Calculated properties

| compound | space group | functional | surface energy σ [J/m^2] |
|---|---|---|---|
| (113) CaLaRu surface | P4/mmm, #123 | r2SCAN meta-GGA | 0.47 |